Calculated properties

antiferrodistortive TiSrO3, V_O-V_Ti associate, charge -1, spin 1/2, on the O site with 4 Sr and 2 Ti at a mean 2.49 Å, about C1 symmetry, nucleus: Sr with 12 O at 2.64 to 3.02 Å, 3.02 Å from the atom with the most spin | DD-PBE0 on HSE06 geometries (remark: this charge is never the stable one; some of the distortion may be the host's own; the isotropic part lacks core polarization) | isotropic ⁸⁷Sr hyperfine coupling a 0.61 MHz | axial ⁸⁷Sr hyperfine coupling b (A∥ = a + 2b) -0.23 MHz